WO2Cl2 [Pmc21], -2% uniaxial strain along [100]
functional: rev-vdW-DF2
lattice constant a: 7.842 Å
lattice constant b: 3.872 Å
lattice constant c: 7.670 Å
density: 4.089 g/cm³
mean distance to the nearest neighbour: 1.995 Å
shortest distance from W to its first shell of neighbours: 1.784 Å
expt.: unstrained WO2Cl2 (orthorhombic): density 4.67 g/cm³ (298 K)